First-principles data

- Ni6SiTa (space group P4/mmm): r2SCAN mass density 10.36 g cm⁻³, nearest-neighbor distance averaged over all atoms 2.474 Å, a 3.582 Å, lattice parameter c 7.012 Å, mean bond length between the Si site and its 12 nearest neighbours 2.480 Å
- GeRu2 (space group P63/mmc): rMS-RPBEl (remark: doubtful: it includes the strain energy of another functional's geometry) E_form 0.05 eV/atom
- C14H12N2O4 (space group P-1): r2SCAN+D3(BJ) (remark: doubtful) average electron effective mass 3.04 mₑ
- CaCl6In (space group Fm-3m): r2SCAN+D3(BJ) near-Fermi-level density of states (DOS, window half-width ≈ 0.2 eV) 1.164 states/eV per atom
- As3Sc2Y (space group I4/mmm): vdW-DF3-opt1 near-Fermi-level density of states (DOS, window half-width ≈ 0.2 eV) 0.125 states/eV per atom
- In2Mg2PdPtZr2 (space group P-4m2): SCAN+rVV10 E_form -0.66 eV/atom
- Hf2NiRh (space group P4/mmm): HSE06 near-Fermi-level density of states (DOS, window half-width ≈ 0.2 eV) 0.537 states/eV per atom
- CIP (space group Pmmn): r2SCAN+D3(BJ) reciprocal of the direction-averaged inverse hole effective mass 1.416 mₑ
- Fe5Ge2 (space group Ibam), under biaxial strain of -2% in the (001) plane: PBEsol longest center-to-vertex distance in the Fe coordination polyhedron 2.792 Å, ε_zz (z normal to the (001) plane) 2.312 %
- Na2H4InO4Br (space group P4/nmm), on the lattice of Na2H4InO4Cl: GAM average electron effective mass 0.42 mₑ
- Al (space group Fm-3m), applied [001]–[110] shear of +3.38%: r2SCAN near-Fermi-level density of states (DOS, window half-width ≈ 0.2 eV) 0.348 states/eV per atom, mean Fermi speed 15.38 10⁵ m/s, strain energy per atom 3.294 meV/atom, shear component of the stress tensor 2.271 GPa
- cubic perovskite F3NiTl: PBEsol average electron effective mass 1.42 mₑ